tetragonal WTaKN4 [I-4], temperature: 300, bands: hse06, carriers: holes, doping: 19 by strained cells' levels (r2SCAN, without spin-orbit coupling) => DP constant for holes 2.6 eV
KBeB2N3 [Cmcm], temperature: 300, bands: hse06, carriers: holes, doping: 19 by strained cells' levels (r2SCAN, without spin-orbit coupling) => DP constant for holes 2.4 eV
orthorhombic Ge2BiP3 [Pnma], temperature: 300, bands: hse06, carriers: holes, doping: 19 by strained cells' levels (r2SCAN, without spin-orbit coupling) => DP constant for holes 2.3 eV